the (010) monoclinic Rb2SnZn2Te4 surface (C2/m, #12) (8.9 Å slab) was studied in vdW-DF3-opt1 (remark: doubtful: it includes the strain energy of another functional's geometry), where its E_surf equals 0.36 J/m^2.

Within r2SCAN, the (001) surface of FeNb2O6 (C2/m) (6.0 Å film) is found to have an E_surf of 1.04 J/m^2.

The (11-20) surface of Ta3WC3 (R3m) (7.7 Å film) was studied in r2SCAN+SOC (remark: doubtful: it includes the strain energy of another functional's geometry), where its E_surf equals 3.36 J/m^2.

Within vdW-DF3-opt1, the (10-11) rhombohedral Ag5Al2 surface (R-3m, #166) (10.0 Å slab) (remark: doubtful: it includes the strain energy of another functional's geometry) is found to have an E_surf of 1.15 J/m^2.

the (010) monoclinic La2ZnSi surface (P2_1/m, #11) (10.3 Å slab) was studied in r2SCAN, where its E_surf equals 1.01 J/m^2.

Within r2SCAN+D4, the (100) tetragonal ordered Ga0.2Al0.8As surface (I-4m2, #119) (4.0 Å slab) is found to have an E_surf of 0.77 J/m^2.

Within r2SCAN, the (100) tetragonal Zr2PtGa2 surface (P4/mbm, #127) (13.0 Å slab) is found to have an E_surf of 1.99 J/m^2.

the (010) monoclinic ordered Mg0.5Hg0.5S surface (Cm, #8) (3.8 Å slab) was studied in PBEsol, where its E_surf equals 0.35 J/m^2.

The (010) surface of RuPtO4 (P21/c) (9.0 Å film) was studied in TM (remark: doubtful: it includes the strain energy of another functional's geometry), where its E_surf equals 1.77 J/m^2.

Within PBEsol, the (110) tetragonal RhBi4 surface (P4/nbm, #125) (19.9 Å slab) is found to have an E_surf of 0.62 J/m^2.

The (11-20) surface of Ca2Au2AsSb (P3m1) (9.0 Å film) was studied in r2SCAN (remark: doubtful: it includes the strain energy of another functional's geometry), where its E_surf equals 0.59 J/m^2.

the (100) monoclinic HgGeSe surface (P2_1/m, #11) (3.9 Å slab) was studied in SCAN+rVV10 (remark: doubtful: it includes the strain energy of another functional's geometry), where its E_surf equals 0.28 J/m^2.